Simulation summary

crystal & symmetry & system & functional & remark & result \\
\hline
wurtz-stannite AgCd$_{2}$GaS$_{4}$ & - & O replacing S (OS) (site 3 of 3), 1/16 substitution & HSE06 & doubtful: the result may have an error that comes from the set-up or the analysis & mean distance between the dopant and its 4 nearest neighbours 2.408 Å \\
MgCu4Sn & F-43m & Pb substituting for Sn, 1 in 4 & r2SCAN & - & unit-cell parameter a 7.011 Å; mean distance between the dopant and its 16 nearest neighbours 2.963 Å; relative variation of the volume per atom 0.896 % \\
(0 1 0) orthorhombic SrMgAu surface & Pnma, No. 62 & 8.9-Å-thick slab & PBEsol & doubtful & density of states within about 0.2 eV of the Fermi energy 0.543 states/eV per atom \\
monoclinic Ca$_{6}$AuZn$_{5}$ & C2/m, No. 12 & Al replacing Zn (AlZn) (next to 8 Ca), 1/15 substitution & HSE12s & - & density of states within about 0.4 eV of the Fermi energy 0.526 states/eV per atom \\